{"compound": "CdOsBr6", "space_group": "C2/m", "method": "r2SCAN+rVV10", "electron mass (along [101]) [m_e]": 3.0, "electron mass (along [10−1]) [m_e]": 7.2, "electron mass (along b) [m_e]": 15}
{"compound": "Cd3PCl3", "space_group": "#62", "method": "r2SCAN+rVV10", "electron mass (along a) [m_e]": 0.26, "electron mass (along b) [m_e]": 0.26, "electron mass (along c) [m_e]": 0.27}
{"compound": "Na3Cu2O4", "space_group": "P21/c", "method": "r²SCAN", "electron mass (along b) [m_e]": 0.61, "electron mass (at 6° from a) [m_e]": 1.2, "electron mass (at 6° from the normal to the ab plane) [m_e]": 8.0}
{"compound": "Rb2BaU2O7", "space_group": "#139", "method": "r2SCAN+U", "electron mass (in the ab plane) [m_e]": 2.8}
{"compound": "LiNbTeO6", "space_group": "#146", "method": "r²SCAN", "electron mass (in the ab plane) [m_e]": 0.72, "electron mass (along c) [m_e]": 0.64}
{"compound": "Rb2TlGa3F12", "space_group": "#166", "method": "r²SCAN", "electron mass (in the ab plane) [m_e]": 1.0, "electron mass (along c) [m_e]": 37}
{"compound": "NbBrCl3", "space_group": "#12", "method": "r2SCAN+rVV10", "electron mass (at 23° from [101]) [m_e]": 1.7, "electron mass (along b) [m_e]": 3.0, "electron mass (at 5° from [10−1]) [m_e]": 4.7}
{"compound": "TlPb2YBr8", "space_group": "#10", "method": "r2SCAN+rVV10", "electron mass (along b) [m_e]": 0.38, "electron mass (at 3° from the normal to the ab plane) [m_e]": 1.4, "electron mass (at 3° from a) [m_e]": 5.6}